Calculated properties

Bi₂CdS₄ in No. 227 by r²SCAN → high-frequency dielectric constant ε∞ (r2SCAN) 8.79
NbSe₂I₂ in No. 12 by r²SCAN+D4 → net magnetization 0.0 μ_B/atom
Au₂Ga₂Bi in No. 164 by r²SCAN → calculated energy band gap 0.0 eV
chalcopyrite CdSiAs₂ in No. 122 by r²SCANh → net magnetization 0.0 μ_B/atom
Ir₂InBi₂ in No. 194 by r²SCAN → density 13.36 g/cm³, E_hull (compound itself excluded from the hull) 127 meV atom⁻¹, crystal binding energy relative to isolated atoms 4.23 eV/atom, Fermi-level density of states 0.27 per eV per atom
Li₂MgHfS₄ in No. 119 by r²SCAN → average volume per atom 18 Å^3/atom
CoFeSiO₄ in No. 74 by r²SCAN+U → net magnetization 1.0 μ_B/atom
vacancy-ordered double perovskite Cs2SnBr6 in Fm-3m by r²SCAN+rVV10 → enthalpy of formation -1.5 eV/atom